- hydroxylated bixbyite Y2O3(111) surface with 3.1 bridging OH groups per nm², C atom (in C5HF6O2; bonded to 3 F and C; one of 2 alike) of reacted hexafluoroacetylacetone (enol) (split into C5HF6O2 (on Y) and H (on O)), coverage 0.52 per nm²: r²SCAN ΔSCF on r²SCAN+rVV10 geometries (remark: not checked against measurements; other products may be lower) initial-state part of the C 1s shift (relative to C bonded to 3 F and C in gaseous Hhfac, a mean over 2 such atoms) -0.96 eV
- fluorinated monoclinic HfO2(-111) surface (18.3 F/nm²), C atom (bonded to 2 O and C) of intact adsorbed EtCOOH, coverage 0.76 per nm²: r²SCAN ΔSCF on r²SCAN+rVV10 geometries (remark: not checked against measurements; the surface is metastable, as it has a lower form; a bond of the surface opens) initial-state part of the C 1s shift (relative to C bonded to 2 O and C in gaseous EtCOOH) 2.52 eV
- hydroxyl-terminated wurtzite ZnO(0001) with bridging OH at a surface density of 5.6 nm⁻², C atom (in CHO2; bonded to H and 2 O) of the adsorbed product of the step OH* + HCOOH → O2CH* + H2O, coverage 0.92 per nm²: r²SCAN ΔSCF on r²SCAN+rVV10 geometries (remark: not checked against measurements; the slab has an unscreened polarization field; the product may have lower forms) ΔBE_i(C 1s) vs. gas-phase HCOOH, C bonded to H and 2 O -1.43 eV
- bare MgO(100), C atom (in C5HF6O2; bonded to H and 2 C) of reacted hexafluoroacetylacetone (enol) (split into C5HF6O2 (on Mg) and H (on O)), coverage 0.71 per nm²: r²SCAN ΔSCF on r²SCAN+rVV10 geometries (remark: not checked against measurements; other products may be lower) initial-state part of the C 1s shift (relative to C bonded to H and 2 C in gaseous Hhfac) -1.11 eV
- 1 ML H(fcc)/Ru(0001), C atom (in C12H31MoN4, which has no bond to the surface; bonded to 3 H and N; C-N 1.48 Å; one of 3 alike) of reacted Mo(NtBu)2(NMe2)2 (turned into C12H31MoN4 (with H from the slab, with no bond to the surface)), coverage 0.63 per nm²: r²SCAN ΔSCF on r²SCAN+rVV10 geometries (remark: not checked against measurements; other products may be lower) initial-state part of the C 1s shift (relative to C bonded to 3 H and N in gaseous Mo(NtBu)2(NMe2)2, after adding the adsorbate-free surface's work function) 2.26 eV
- bare GaN(10-10) surface, C atom (bonded to O and Mo; one of 5 alike) of intact adsorbed Mo(CO)6, coverage 1.01 per nm²: r²SCAN ΔSCF on r²SCAN+rVV10 geometries (remark: not checked against measurements) initial-state part of the C 1s shift (relative to C bonded to O and Mo in gaseous hexacarbonylmolybdenum) 0.52 eV
- bare Al(111), C atom (in C6H5CoO; bonded to H, 2 C and Co; one of 5 alike) of the adsorbed product of the step CoCp(CO)2 → Co(C5H5)(CO)* + CO*, coverage 0.91 per nm²: r²SCAN ΔSCF on r²SCAN+rVV10 geometries (remark: not checked against measurements; the product may have lower forms) initial-state part of the C 1s shift (relative to C bonded to H, 2 C and Co in gaseous CoCp(CO)2, after adding the adsorbate-free surface's work function) 0.39 eV
- (111) surface of TiN with a full NH overlayer where the next nitrogen layer would lie, C atom (in C4H13N2Si; bonded to 3 H and N; one of 4 alike) of the adsorbed product of the step N-H* + SiH(NMe2)3 → N-SiH(NMe2)2* + HNMe2, coverage 1.08 per nm²: r²SCAN ΔSCF on r²SCAN+rVV10 geometries (remark: not checked against measurements; an idealized termination; the product may have lower forms) initial-state part of the C 1s shift (relative to C bonded to 3 H and N in gaseous SiH(NMe2)3, after adding the adsorbate-free surface's work function) -0.23 eV
- hydroxylated bixbyite In2O3(111) surface with 3.4 bridging OH groups per nm², C atom (in C2H3O2; bonded to 2 O and C) of the adsorbed product of the step OH* + AcOH → OAc* + H2O, coverage 0.56 per nm²: r²SCAN ΔSCF on r²SCAN+rVV10 geometries (remark: not checked against measurements; the product may have lower forms) initial-state C 1s CLS vs. C with 2 O and one C as nearest neighbors in AcOH vapor -0.40 eV
- beta-Si3N4 (0001) (clean surface), C atom (in C4F5; bonded to F and 2 C; one of 2 alike) of reacted octafluorocyclobutane (split into C4F5 (on N and Si) and 3 × F (on Si)), coverage 0.67 per nm²: r²SCAN ΔSCF on r²SCAN+rVV10 geometries (remark: not checked against measurements; the surface is metastable, as it has a lower form; other products may be lower) initial-state part of the C 1s shift (relative to C bonded to 2 F and 2 C in gaseous C4F8) -1.59 eV
- bare Co(0001), C atom (bonded to 2 H, N and C; one of 3 alike) of intact adsorbed NEt3, coverage 1.19 per nm²: r²SCAN ΔSCF on r²SCAN+rVV10 geometries (remark: not checked against measurements) initial-state part of the C 1s shift (relative to C bonded to 2 H, N and C in gaseous NEt3, after adding the adsorbate-free surface's work function) 1.79 eV
- Si(100)-(2×1), with one NH2 and one H on each dimer, and every NH2 on the same side of the row, C atom (in C3H9Si; bonded to 3 H and Si; one of 3 alike) of the adsorbed product of the step N-H* + SiMe3(NMe2) → N-SiMe3* + HNMe2, coverage 0.85 per nm²: r²SCAN ΔSCF on r²SCAN+rVV10 geometries (remark: not checked against measurements; the product may have lower forms) initial-state contribution to ΔEB(C 1s), referenced to the C site with one Si and 3 H neighbors in (CH3)3SiN(CH3)2(g) 0.13 eV
- bare C54-phase TiSi2(001), C atom (in C6H18N3Ti; bonded to 3 H and N; 5.1 Å above the adsorbate-free surface's top heavy atom; one of 5 alike) of reacted TiCp(NMe2)3 (split into C6H18N3Ti (on Si and Ti) and C5H5 (on Ti)), coverage 0.64 per nm²: r²SCAN ΔSCF on r²SCAN+rVV10 geometries (remark: not checked against measurements; the thin slab distorts; the surface is metastable, as it has a lower form; other products may be lower) initial-state part of the C 1s shift (relative to C bonded to 3 H and N in gaseous TiCp(NMe2)3, after adding the adsorbate-free surface's work function) 0.67 eV
- bare Cu(111), C atom (bonded to H, 2 C and Ru; one of 5 alike) of intact adsorbed RuCpEt(CO)2, coverage 1.14 per nm²: r²SCAN ΔSCF on r²SCAN+rVV10 geometries (remark: not checked against measurements) initial-state part of the C 1s shift (relative to C bonded to H, 2 C and Ru in gaseous RuCpEt(CO)2, after adding the adsorbate-free surface's work function) 1.28 eV
- bare In0.5Ga0.5As(110) surface, C atom (bonded to O and 2 C) of intact adsorbed hexafluoroacetylacetone (enol), coverage 0.69 per nm²: r²SCAN ΔSCF on r²SCAN+rVV10 geometries (remark: not checked against measurements; the alloy is an ordered stand-in) initial-state part of the C 1s shift (relative to C bonded to O and 2 C in gaseous Hhfac, 1.23, 1.43 and 1.54 Å from its heavy neighbours) -1.27 eV